Calculated properties

Formula; Symmetry; Case; Method; Remark; Result
MgLa2Y; P4mm, No. 99; (110) surface plane, 10.4 Å thick; r2SCAN+D3(BJ); -; E_vac − E_F 3.04 eV
LaPtAuGa2; P4/nmm, No. 129; (110) surface plane, 8.7 Å thick; r²SCAN; doubtful; D(E) averaged from about 0.2 eV below to about 0.2 eV above E_F 0.604 states/eV per atom